{"compound": "monoclinic La2Rh2Zn", "space_group": "C2/c", "method": "r2SCAN meta-GGA", "C_abs/V of a small sphere in water (400–700 nm) [μm²/μm³]": 13, "C_abs/V of a small sphere in water (700–1350 nm) [μm²/μm³]": 5.6}
{"compound": "cubic MgPdCuIn", "space_group": "F-43m", "method": "r2SCAN meta-GGA", "C_abs/V of a small sphere in water (400–700 nm) [μm²/μm³]": 27, "C_abs/V of a small sphere in water (700–1350 nm) [μm²/μm³]": 1.1}
{"compound": "orthorhombic TiTa4W3", "space_group": "Pmmm", "method": "r2SCAN meta-GGA", "C_abs/V of a small sphere in water (400–700 nm) [μm²/μm³]": 14, "C_abs/V of a small sphere in water (700–1350 nm) [μm²/μm³]": 4.6}
{"compound": "tetragonal CrMnNi2", "space_group": "I-4m2", "method": "r2SCAN meta-GGA", "C_abs/V of a small sphere in water (400–700 nm) [μm²/μm³]": 9.2, "C_abs/V of a small sphere in water (700–1350 nm) [μm²/μm³]": 4.1}